Within DFT-LDA, NbSTe in P3m1, no. 156 (P3m1 ordering, 20% unlike pairs) (remark: doubtful: it includes the strain energy of another functional's geometry) is found to have an E_rel (reference: P-6m2 ordering, 30% unlike pairs) of -8.106 meV/atom.